- KRbH2 (space group P4/mmm): DFT-PBEsol average ε∞ 2.907, direction-averaged n(0) 1.705, ne − no -0.003
- AlInN₂ (space group No. 156): DFT-PBEsol (remark: doubtful) average ε∞ 6.846, direction-averaged n(0) 2.616
- Ag₂CsCl₂I (space group No. 11): DFT-PBEsol average ε∞ 3.690, direction-averaged n(0) 1.921
- Ca2ZnN2 (space group I4/mmm): DFT-r2SCAN average ε∞ 5.734, direction-averaged n(0) 2.395
- rocksalt lithium hydride: r²SCAN+D3(BJ)-ATM average ε∞ 3.939 [measured: electronic permittivity = 3.6 (NaCl type, infrared reflectivity oscillator fit)]
- SnCdMgGeO₆ (space group No. 146): DFT-PBEsol average ε∞ 4.639, direction-averaged n(0) 2.154
- AlScIn₂N₄ (space group No. 8): DFT-r2SCAN average ε∞ 6.067, direction-averaged n(0) 2.463
- Rb₂TeBrCl₅ (space group No. 107): DFT (LDA) average ε∞ 3.998, direction-averaged n(0) 1.999